| crystal | space group | functional | ρ [g/cm^3] | mean nearest-neighbour distance [Å] | a [Å] | cell length b [Å] | c [Å] | angle β between the conventional lattice vectors a and c [deg] |
|---|---|---|---|---|---|---|---|---|
| monoclinic B₃AlSb₄ | Pm | r2SCAN | 5.457 | 2.330 | 6.416 | 3.839 | 6.752 | 90.04 |